DFT results

Zn3ScY2 (P-3m1, No. 164)
functional: r²SCAN
mean Bader effective charge QB of Y: 1.49 e
mean Bader effective charge QB of Sc: 1.43 e
mean Bader effective charge QB of Zn: -1.47 e

BaMgZnS3 (Cmcm)
functional: r²SCAN
shear modulus G: 27.9 GPa
modulus of elasticity in tension: 70.8 GPa
Poisson's coefficient ν: 0.27
ρ_calc: 4.02 g/cm3
bulk modulus (K): 51.0 GPa
universal elastic anisotropy index: 0.90

Cr3VTa2 (R-3m, No. 166)
functional: r²SCAN
remark: metallic, and in good metals electrons carry most of the heat
B/G: 2.50
longitudinal wave speed cL: 5.81 km s⁻¹
transverse wave speed cT: 2.97 km s⁻¹
average speed of sound: 3.32 km s⁻¹
TD: 411 K
minimum phonon thermal conductivity: 1.1 W m-1 K-1

Ga4In9Y11 (Cmmm, No. 65)
functional: r²SCAN
Vzz(Ga): -9.16 ×10²¹ V/m²
η of the EFG at Ga: 0.12
magnitude of CQ(Ga): 37.9 MHz
highest pure quadrupole resonance frequency of gallium: 19.0 MHz

Rh2Ni3La (Cmmm, No. 65)
functional: r²SCAN
PDOS(EF) of lanthanum 5d orbitals per eV per atom of La: 0.21
PDOS(EF) of lanthanum 4f orbitals per eV per atom of La: 0.063
PDOS(EF) of nickel 3d orbitals per eV per atom of Ni: 1.03
PDOS(EF) of rhodium 4d orbitals per eV per atom of Rh: 1.07

Sn3AsSe2 (I4/mmm, No. 139)
functional: r2SCAN+rVV10
real part of the dielectric function at 633 nm: 3.1
imaginary dielectric function ε2(633 nm): 45

VPuNaBr6 (P-31c, No. 163)
functional: r2SCAN+U
mean Bader effective charge QB of Na: 0.89 e
mean Bader effective charge QB of Pu: 1.96 e
mean Bader effective charge QB of V: 1.37 e
mean Bader effective charge QB of Br: -0.70 e

Au4YLa (P4/mmm, No. 123)
functional: r²SCAN
V/N: 22.4 Å³/atom

GaIn2Ag3 (Cmcm, No. 63)
functional: r²SCAN
volume-specific absorption cross-section σ_abs/V of a small sphere in H₂O (400–700 nm): 11 μm²/μm³
volume-specific absorption cross-section σ_abs/V of a small sphere in H₂O (700–1350 nm): 2.5 μm²/μm³

LuUO4 (R-3m)
functional: r2SCAN+U shifted to the HSE06 gap
n(0): 2.21
electronic contribution to the dielectric constant: 4.88
589 nm refractive index: 2.28
birefringence in the long-wavelength limit: 0.130
double refraction for 589 nm light: 0.127
reciprocal dispersive power: 20

NbBr3Cl (C2/m, No. 12)
functional: r2SCAN+rVV10 shifted to the HSE06 gap
n(0): 2.41
electronic contribution to the dielectric constant: 5.81
589 nm refractive index: 2.71
birefringence in the long-wavelength limit: 0.513
double refraction for 589 nm light: 0.775
direct optical absorption onset E_onset at 1 μm⁻¹: 2.38 eV

ZnFeO2F5 (Imma, No. 74)
functional: r2SCAN+U
E_VBM − E_VBM(opposite spin): 0.12 eV
width of the fully spin-polarized energy window above the CBM: 0.33 eV